Within r²SCAN, the (11-20) surface of Li6MgGa2 (R-3m) is found to have a work function φ of 2.9 eV. Within r²SCAN, the (11-22) surface of Ti6CN (P-31c) is found to have a work function φ of 4.1 eV. Within GGA-PBEsol, tetragonal Sr2Cu6P5(107) surface (No. 139) is found to have a work function φ of 3.9 eV. Within LDA, rock salt CeN(311) surface is found to have a work function φ of 2.6 eV.